Simulation summary

compound	symmetry	case	method	result
Co5Pd3	Pm	-0.5% biaxial strain in the (100) plane	DFT (PBEsol)	density of states within about 0.2 eV of the Fermi level 0.862 states/eV per atom; spin polarisation near the Fermi level -62.69 %; largest spin moment on one atom 1.815 μB; energy relative to the unstrained cell 0.718 meV/atom; mean in-plane stress, positive in tension -1.944 GPa
Ni2AlFe	P4/mmm	on the lattice of Ni2MnFe	DFT (PBE)	density of states within about 0.2 eV of the Fermi level 0.749 states/eV per atom; mean Fermi velocity 3.324 10⁵ m/s; spin polarisation near the Fermi level -44.75 %; largest spin moment on one atom 2.757 μB